Simulation summary

Calculations on O3(ads) on the clean (001) surface of tetragonal W2N isotypic with β-Mo2N (coverage 0.68 per nm², intact) with r2SCAN+rVV10 (remark: the surface is metastable, as it has a lower form; at best metastable, as a reacted form is lower in r2SCAN+rVV10) yield a shortest O(adsorbate)-W(surface) bond length of 2.12 Å and a largest change in O-O bond length on adsorption of 0.193 Å.